* calcium diiodide (CaI₂) (space group Pnma): LDA bulk modulus B 21 GPa
* NaMgScI₆ (space group P312): SevenNet-l3i5+D3(BJ) (machine-learned potential) bulk modulus B 22 GPa
* vanadia (V₂O₅) (space group P1̄): HSE06+D3(BJ) bulk modulus B 68 GPa; vs experiment: V2O5 (Pmmn): bulk modulus 50 GPa
* V₂Co (space group I4/mcm): HSE06 bulk modulus B 236 GPa
* CrVTiN₃ (space group P3m1): PBEsol (remark: not the ground state) bulk modulus B 297 GPa
* Y4SnWS2 (space group P2/m): HSE06 bulk modulus B 81 GPa
* MoPt₇ (space group I4/mmm): EAM (force field) bulk modulus B 254 GPa
* NiPt₂Cu₅ (space group Pmmm): PET-OMat-S (machine-learned potential) bulk modulus B 173 GPa